Simulation summary

| Compound | Space group | Method | Principal component of the electric field gradient at the titanium site [×10²¹ V/m²] | EFG asymmetry (Ti) | Modulus of the titanium nuclear quadrupole coupling e²Qq/h [MHz] | Highest pure quadrupole resonance frequency of titanium [MHz] | Principal component of the electric field gradient at the nickel site [×10²¹ V/m²] | EFG asymmetry (Ni) |
|---|---|---|---|---|---|---|---|---|
| Ti2NiPtCu2Al2 | P-4m2 | r2SCAN | -0.95 | 0.65 | 5.68 | 1.16 | 0.47 | 0.00 |